First-principles data

r2SCAN+rVV10 gives one H2 molecule in amorphous MgAl2O4 (at one cell's bottleneck, in a ring of 4 Al and 4 O atoms, centred 1.66 Å from the nearest atom of the undisturbed glass, closest contact H to O 1.93 Å, at the transition state) (remark: a learned potential made the glass; bonds of the glass change; a lower path may be missing) a highest harmonic frequency of the guest (host atoms fixed) of 4360 1/cm, a 2nd highest harmonic frequency of the guest (host atoms fixed) of 1210 1/cm, a 3rd highest harmonic normal-mode frequency of the gas species with the glass network fixed of 1180 1/cm, a 4th highest harmonic normal-mode frequency of the gas species with the glass network fixed of 1030 1/cm and a 5th highest harmonic normal-mode frequency of the gas species with the glass network fixed of 580 1/cm.